First-principles data

bare W(110), reaction Mo(NMe2)4 → Mo(NMe2)3* + NMe2* (Mo(NMe2)4 = tetrakis(dimethylamido)molybdenum) at a full inhibitor layer of (dimethylamino)trimethylsilane (bound by SiMe3(NMe2) → SiC5H14N* + ½ H2; 2.0 per nm²), 1.48 nm² cell / optB88-vdW//r²SCAN+rVV10 (remark: not checked against measurements; the inhibitors move aside, over an unknown barrier) / TS energy relative to separated reactants 1.63 eV / activation energy from the adsorbed state 2.44 eV / change in transition-state energy due to the inhibitor (inhibited − uninhibited, most favorable site on each) 5.79 eV
aqueous Si–N cleavage of the Si(NH₂)F₂-NH₂ cluster model of SiN_x with water as the reactant and H₃PO₄ as the promoter, 3 further explicit waters, etchant at 1 mol/L, associative path / ωB97M-V/SMD//B3LYP-D4 (remark: this method missed its lab check) / Gibbs energy of the seventh transition state relative to the separated reactants (Si-N breaks, 25 °C) -29.9 kJ/mol / relative free energy of the product complex (PC) at 25 °C, with the sum of the isolated reactants set to zero -93.0 kJ/mol
the aqueous conversion of [Mg(C2H4NO2)(H2O)4]⁺ (octahedral, singlet, ligand bound by 1 amine N and 1 carboxyl O) to [Mg(C2H4NO2)(H2O)5]⁺ (octahedral, singlet, ligand bound by 1 carboxyl O), balanced by liquid water; ligand, in any protonation state: glycinate / r²SCAN-D4/SMD//B3LYP-D4 with no outer waters (remark: not checked against measurements) / standard Gibbs free energy change at 25 °C 12.8 kJ/mol
α-PbO2-type TiO2 with 4 Al for Ti and 2 O vacancies in 12 formula units, one quasi-random cell, stress-free / r²SCAN+rVV10 (remark: this method missed its lab check; the α-PbO2-type cell is partly reconstructed; these methods wrongly put other TiO2 phases below rutile; the α-PbO2-type cell's phonons weren't tested) / energy difference ΔE relative to the rutile structure -19.1 meV per formula unit
AlBr₃(CO)⁻(g) → AlBr₂(CO)(g) + Br⁻(g) / ωB97M-V//ωB97X-D3(BJ) (remark: not checked against measurements) / dissociation energy (T = 0 K) 2.71 eV
free pair of neutral zirconium and thallium atoms, lowest electronic state found, relative to the separate atoms / scalar-relativistic Hartree-Fock (remark: not checked against measurements) / interaction energy ΔE_int at 0.8 Å 730.5 eV / interaction energy ΔE_int at 0.9 Å 448.2 eV / interaction energy ΔE_int at 1 Å 283.1 eV
m-TaS₃, r2SCAN structure, axes b < a < c / HSE06 + Boltzmann transport with a constant relaxation time (remark: the same calculation in r2SCAN missed its lab check on Hall coefficients for a constant mean free path; without dispersion, so weakly bound layers or chains may lie too far apart; a component's sign depends on the scattering that is assumed; so anisotropic that a polycrystal's value can lie far from the mean; numerically unsure, as it hardly conducts in one direction) / orientationally averaged weak-field ordinary Hall coefficient at 295 K -27.9 ×10⁻¹⁰ m³/C
AlMe2Cl adsorbed on fluorinated anatase TiO2(001), with 4.7 terminal F per nm², coverage 0.78 per nm², intact / r²SCAN+rVV10 (remark: not checked against measurements; the real surface's reconstruction is left out) / adsorption energy relative to ½ [AlMe2Cl]2 -0.94 eV
free pair of neutral nitrogen and selenium atoms, lowest electronic state found, positive if the Se end is positive / scalar-relativistic r²SCAN / dipole at 0.4 Å internuclear separation -0.69 D / dipole at 0.45 Å internuclear separation 0.31 D / dipole at 0.5 Å internuclear separation 1.21 D / dipole at 0.6 Å internuclear separation -2.00 D / dipole at 0.7 Å internuclear separation -2.49 D / dipole at 0.8 Å internuclear separation -0.25 D
gaseous Pd(hfac)2, name: bis(hexafluoroacetylacetonato)palladium / ωB97X-D3(BJ) / r(Pd-O) (center to ligand) 1.982 Å / smallest angle subtended at palladium by two bonded oxygen atoms 86 degrees / θ_max(O–Pd–O) 180 degrees
amorphous indium gallium zinc oxide with an atomic ratio of In:Ga:Zn = 2:1:2, O atom (bonded to 3 In and 1 Zn at 2.04 to 2.23 Å), defect-free, quenched sample 2 / HSE06 on r²SCAN geometries (remark: such values missed their lab check; a learned potential made the glass) / ¹⁷O QCC (C_Q) 2.98 MHz
Σ77 (8-23)[11-2] symmetric tilt grain boundary in CsCl-type IrAl / r2SCAN / distance from the centre of the largest interstitial void to the nearest atomic nucleus 2.26 Å
Re at the Σ13 (510) symmetric tilt grain boundary about [001] in bcc Mo, one solute atom per 0.76 nm² / PBEsol (remark: only its sign in r2SCAN was checked against measurements) / Δ(2γ_int) per solute atom in the Rice-Wang model, solute in the as-cleaved position (negative = embrittling) 0.21 eV
Si(100)-(2×1), with one Cl on each dimer atom, etch step (*Si)2(*SiCl)Si• + HBr(g) → (*Si)2(*SiCl)SiBr + H(g) (the dangling bond taking Br from HBr), 1.18 nm² cell / r²SCAN+rVV10 (remark: this method missed its lab check on barriers; semilocal DFT tends to lower or remove radicals' barriers) / activation barrier relative to the adsorbed state 0.56 eV / TS energy relative to separated reactants 0.31 eV / transition-state energy relative to the adsorbed products 0.07 eV / overall barrier including desorption (largest rise from any state to a later one) 0.56 eV
amorphous InGaZnO4 of low density (5.53 g/cm³), O atom (bonded to 1 In and 2 Ga; 2.74 Å from the defect) at interstitial H (charge -1; as a hydroxyl; nearest metals Ga at 2.3 Å, Ga at 2.4 Å, Ga at 3.0 Å, Ga at 3.0 Å and Ga at 3.1 Å) / HSE06 on r²SCAN geometries (remark: such values missed their lab check; a learned potential made the glass; metals trap two of the electrons, and in HSE06 such forms are almost never as stable as charge +1; includes a lasting rearrangement of the glass) / ¹⁷O QCC (C_Q) 5.45 MHz
hydroxylated monoclinic ZrO2(-111), with 4.5 bridging OH per nm², Si atom (bonded to 3 C and Cl) of intact adsorbed SiMe3Cl, coverage 0.75 per nm² / HSE06 ΔSCF on r²SCAN+rVV10 geometries (remark: not checked against measurements; at best metastable, as a reacted form is lower) / core-level shift (CLS) of Si 2p3/2 relative to the Si atom with 3 C and one Cl as nearest neighbors in the free Me3SiCl molecule -0.46 eV
the gas-phase reaction Ti(N(CH3)2)2Cl2 → Ti(CH3NCH2)Cl2 + HN(CH3)2 / r²SCAN+rVV10//PBE0-D3(BJ) (remark: the same calculation in ωB97M-V missed its lab check on main-group barriers; the saddle lies below the separated products) / Eyring activation enthalpy at 298 K (single step) 150.8 kJ/mol
gas-phase reaction Co(CO)2(NO)(thf) → Co(CO)2(NO) + THF, thf: tetrahydrofuran / a collision-limit estimate on r²SCAN-D4//PBE0-D3(BJ) (remark: not checked against measurements; the program warned about an electronic state) / common logarithm of an upper bound on the high-pressure-limit rate constant in s⁻¹ at 200 °C 9.3 / common logarithm of an upper bound on the high-pressure-limit rate constant in s⁻¹ at 300 °C 11.0 / common logarithm of an upper bound on the high-pressure-limit rate constant in s⁻¹ at 400 °C 12.1
methylated a-SiO₂ slab modeling SiOCH, bearing 2.8 Si-CH₃ groups and 1.4 OH groups per nm², reaction O-H* + Ru(tmm)(CO)3 → O-Ru(CO)3(tmm·H)* (Ru(tmm)(CO)3 = tricarbonyl(trimethylenemethane)ruthenium) at a full inhibitor layer of (dimethylamino)trimethylsilane (bound by SiMe3(NMe2) + H* → SiC3H9* + C2H7N; 0.7 per nm²), 1.45 nm² cell, gas at 10 Pa / transition-state theory on ωB97M-V//r²SCAN+rVV10 (remark: not checked against measurements; one patch of a glass that a learned potential made; the slab may have a lower form; with estimated vibrations) / log k (base 10, k in s⁻¹) for the surface reaction from the adsorbed state at 250 °C -6.0
polar orthorhombic (Pca21) Hf0.5Zr0.5O2 with Al on 6.25% of the cation sites, Si on 3.12% of the cation sites and compensating vacancies on 1.56% of the O sites, stress-free, one quasi-random Zr15Hf14Al2SiO63 cell, uniform polarization reversal with oxygen crossing the cation planes, through Pbcm / r²SCAN+rVV10 (remark: not checked against measurements; the polar phase is strongly distorted) / transition-state energy for polarization switching, relative to the initial polar state 156.9 meV per formula unit / ΔE between final and initial polarization states, E_final − E_initial, with dopants kept on their original sites 13.2 meV per formula unit / c-axis spontaneous polarization, half the polarization change on switching 82.1 μC/cm2
tetragonal Mo₅Si₃ (space group I4/mcm), 0.2 at.% excess Mo / r²SCAN + dilute-defect thermodynamics (remark: this method missed its lab check on diffusion in compounds) / E_a,eff(Mo_i, basal, 300 °C), formation + migration 6.46 eV / E_a,eff(Si_i, basal, 300 °C), formation + migration 7.02 eV
TaRhSi (space group Pnma), r2SCAN structure, axes b < a < c / HSE06 + Boltzmann transport with a constant mean free path (remark: not checked against measurements) / transverse ordinary magnetoresistance Δρ/ρ_0 (three-axis mean, B × mean free path = 100 T·nm) 2.5 % / transverse ordinary magnetoresistance Δρ/ρ_0 (three-axis mean, B × mean free path = 1000 T·nm) 95 % / longitudinal orbital magnetoresistance Δρ/ρ at Bℓ = 100 T nm, averaged over three axes 1.0 % / longitudinal orbital magnetoresistance Δρ/ρ at Bℓ = 1000 T nm, averaged over three axes 28 %
second transition state for cleavage of the Si-N bond in the silicon nitride cluster model Si(NHSiH₃)₃-NH₂ by aqueous NH₂O⁻, 3 further explicit waters, etchant at 1 mol/L, associative path; at this point: H transfer / B3LYP-D4/C-PCM / Si(central)–N(leaving) bond length 1.913 Å / abs(ν_imag) 1049 cm^-1
β-Si3N4 (space group P63/m), interstitial N, charge -2, spin 1/2, about C1 symmetry, nucleus: Si with 4 N at 1.70 to 1.76 Å, 2.89 Å from the atom with the most spin / DD-PBE0 on HSE06 geometries (remark: this charge is never the stable one; the isotropic part lacks core polarization) / A_iso(²⁹Si) 5.85 MHz / axial spin-dipolar term b of the ²⁹Si A-tensor (A∥ = a_iso + 2b) -0.57 MHz
OH-covered amorphous HfO₂ (6.7 nm⁻²), etch step *Hf + *OH + HF(g) + H2O(g) → *Hf-F + H2O(g) + H2O(g) (HF turning OH into H2O, with H2O as the proton's relay), 1.19 nm² cell / transition-state theory on r²SCAN+rVV10 (remark: not checked against measurements; one patch of a glass that a learned potential made; the barrier may be largely the molecule's release from another site; the products lie above the transition state) / base-10 logarithm of the forward rate constant in s⁻¹ at 25 °C, with the adsorbed state as the initial state 7.3 / base-10 logarithm of the forward rate constant in s⁻¹ at 250 °C, with the adsorbed state as the initial state 9.6 / base-10 logarithm of the forward rate constant in s⁻¹ at 600 °C, with the adsorbed state as the initial state 10.8
[VF(OH)(H₂O)₄]⁺ cation in water, octahedral, triplet / ωB97M-V/SMD//B3LYP-D4 with no outer waters / IAO net charge q(V) 1.48 e / intrinsic atomic orbital (IAO) partial charge of the F ligand -0.63 e / average IAO charge per water ligand 0.16 e / IAO charge on the hydroxide ligand -0.48 e / max q_IAO(H) 0.441 e / unpaired spin population on the V atom 1.98
surface-bound CO on the mixed Co/Si-terminated (110) plane of CoSi₂, 1.21 nm² cell / optB88-vdW//rev-vdW-DF2 (remark: not checked against measurements) / average binding energy per adsorbate at 0.8 per nm², with negative meaning bound -1.71 eV / average binding energy per adsorbate at 3.3 per nm², with negative meaning bound -1.74 eV / average binding energy per adsorbate at 4.9 per nm², with negative meaning bound -1.77 eV / average binding energy per adsorbate at 5.8 per nm², with negative meaning bound -1.64 eV / average binding energy per adsorbate at 6.6 per nm², with negative meaning bound -1.56 eV / average binding energy per adsorbate at 8.2 per nm², with negative meaning bound -1.42 eV
I loss from SiI₃OH* to give SiI₂OH* and I* on the Si-terminated (10-11) facet of hexagonal-phase MoSi₂ / rev-vdW-DF2 (remark: not checked against measurements; the surface itself rearranges) / reaction energy with each species adsorbed separately -1.55 eV
electron-induced loss of a singly charged hydrogen cation from gas-phase FeH(CO) leaving neutral Fe(CO) and 2 free electrons / PBE0-D3(BJ)//ωB97X-D3(BJ) (remark: not checked against measurements; a ground state's spin is unsure) / minimum energy thermochemically required for the reaction at 0 K 16.69 eV
aqueous H₂O₂ + Ti(OH)₃(OTi(OH)₃) reaction that gives Ti(OH)₃(OOH) + Ti(OH)₄, undissociated molecules at 1 mol/L in pure water, no explicit solvent / DLPNO-CCSD(T)/CBS//B3LYP-D4 plus ωB97M-V/SMD solvation (remark: checked against only a few measurements) / G(products) − G(reactants) at 25 °C 18.4 kJ/mol
gaseous TaF4(OH)⁺, doublet, cation of: tetrafluoro(hydroxo)tantalum / ωB97X-D3(BJ) / Hirshfeld charge on Ta 1.20 e / lowest F Hirshfeld atomic charge -0.13 e / highest Hirshfeld charge on any F atom -0.11 e / q_Hirshfeld(OH) 0.29 e / Ta Hirshfeld spin population 0.01 / lowest Hirshfeld atomic spin density among the F atoms 0.00
2H-WS₂ (space group P6₃/mmc), hydrogen interstitial defect (Hᵢ) / r²SCAN+rVV10 with HSE06 band edges (remark: not checked against measurements) / most positive stable charge 1 e / minimum stable charge state -1 e